Computed values

We ran DFT (PBEsol) on the (10-10) face of carborundum (space group P6_3/mmc) (7.4 Å thin film) and found that its D(E) averaged from about 0.2 eV below to about 0.2 eV above EF is 0.418 states/eV per atom.
When a neutral missing Ga atom (site 2 of 5) in InGa5N6 (space group P3m1) (36 atoms per supercell) is calculated with DFT (PBEsol) (remark: doubtful: the moment doesn't fit the electron count, so bands are partly filled on this k-mesh), the cell spin magnetic moment is 2.152 μ_B and the maximum local spin moment is 0.275 μ_B.